DFT results

α-cristobalite SiO2(101) surface with 4.9 single silanol groups per nm², band of the bend of OH bonded to Si (mixed with the Si-O stretch of OH bonded to Si; the lower in wavenumber of 2 such; one mode per cell) at the reacting site before the step O-SiMe3* + AlMe2(OiPr) → O-AlMe(OiPr)* + SiMe4 (earlier: SiMe3(NMe2) binds at O-H and loses NMe2 as HNMe2), cell area 1.6 nm² | r2SCAN+rVV10 (remark: such values missed their lab check in r2SCAN+rVV10) | harmonic frequency: 889 cm^-1